First-principles data

| Formula | Space group | System | Method | Remark | Result |
|---|---|---|---|---|---|
| Tl₃Cu₃Ta₂S₈ | C2, #5 | Ta-on-Cu antisite, on the 4c site with fractional coordinates (0.13, 0.25, 0.68) | r²SCAN+rVV10 with HSE06 band edges | - | N_unpaired (q = +3) 1; N_unpaired (q = +1) 1; N_unpaired (q = 0) 0.00; N_unpaired (q = -1) 1 |
| Ca₄Sb₂S | I4̄2d, #122 | (0 0 1) surface plane, half a layer of S termination above 2 Ca, from the bulk band edges | HSE | - | ionization energy 3.8 eV |
| PdGeSeS₂ | C2/m, #12 | substitutional Gd impurity at the Pd site | DD-RSH-CAM | 4f levels left out | (1+/0) donor level above the valence band 1.75 eV; (1+/0) donor level below the conduction band 0.73 eV; (0/1-) acceptor level above the valence band 2.45 eV; (0/1-) acceptor level below the conduction band 0.03 eV |
| Ba2MnS3 | Pnma | (101) surface, ending in Mn over 2 S | r²SCAN+rVV10 | - | on-site magnetic moment μ of the outermost Mn atoms 4.09 μB |